Simulation summary

Compound & Symmetry & Case & Method & Remark & net magnetization [μB/atom] \\
\hline
V2AlZn5 & C222 & - & PBEsol+SOC & - & 0.6 \\
Cu2FeCl4 & I-42m & - & r2SCAN+rVV10 & - & 0.0 \\
MgLaMn2Al & I-4m2 & - & PBEsol+SOC & - & 0.4 \\
MnIrCu2 & I4/mmm & - & r²SCAN & - & 1.0 \\
MnVF6 & R-3 & - & r2SCAN+rVV10 & - & 0.8 \\
MnN & I4/mmm & - & HSE & - & 0.0 \\
OsHBr6 & C2/m & - & TASK & - & 0.0 \\
NbRhCo4 & F-43m & - & PBEsol+SOC & - & 1.0 \\
Ru2Co2Ni & P2/m & -3% biaxial strain in the (001) plane & GGA-PBEsol & - & 0.7 \\
V3S4Se2 & P3m1 & on the lattice of Sn3S4Se2 & PBEsol+SOC & - & 0.4 \\
Cd2Mn2SeTe3 & P3m1 & - & HSE & not the ground state & 1.2 \\
CrCu3 & Pm-3m & - & optB88-vdW+SOC & not the ground state & 1.0 \\